compound, symmetry, system, theory, remark, density of states within about 0.4 eV of the Fermi level [states/eV per atom], spin polarisation near the Fermi level [%], net spin moment of the cell [μB], largest spin moment on one atom [μB]
La2FePdO6, R-3, "neutral Fe-on-La antisite, 30-atom cell", DFT (r2SCAN), not the ground state, 0.128, -90.86, 17, 3.935